Within DFT-HSE06, LaMgNi2Ga2 (P-3m1) is found to have a ΔH_f of -0.51 eV atom⁻¹.
Cu6Mg2C (#225) was studied in DFT-PBEsol, where its ΔH_f equals 0.16 eV atom⁻¹.
Within DFT-PBEsol, Sn2Ge3 (#160) is found to have a ΔH_f of 0.04 eV atom⁻¹.
BaZrAs2O8 (C2/m) was studied in MACE-MPA-0 (machine-learned potential), where its ΔH_f equals -2.34 eV atom⁻¹.
Within AM05, NiFeTi4 (#123) is found to have a ΔH_f of -0.28 eV atom⁻¹.
Within vdW-DF2, Sr4ZnCdAs4 (Cm) is found to have a ΔH_f of -1.01 eV atom⁻¹.
InZn2Ca (#123) was studied in DFT-r2SCAN, where its ΔH_f equals -0.17 eV atom⁻¹.
Within DFT-PBEsol, GaCuC4P3N (#160) (remark: doubtful: it relaxed to a cell whose proportions differ from the given one's by over 8%) is found to have a ΔH_f of 0.97 eV atom⁻¹.
Within DFT-r2SCAN, TiCdGa2 (P4/mmm) is found to have a ΔH_f of -0.25 eV atom⁻¹.
Within DFT-PBEsol, In3AuCa2 (#8) is found to have a ΔH_f of -0.57 eV atom⁻¹.
YMg2Sr (#225) was studied in DFT-r2SCAN, where its ΔH_f equals -0.02 eV atom⁻¹.
TaCuAl2 (P4/mmm) was studied in DFT-r2SCAN, where its ΔH_f equals -0.29 eV atom⁻¹.